Calculations on an individual Ir atom on the (100) surface of Fe with r2SCAN+rVV10 (remark: this method missed its lab check on barriers) yield a barrier for exchange with a surface atom of 1.197 eV.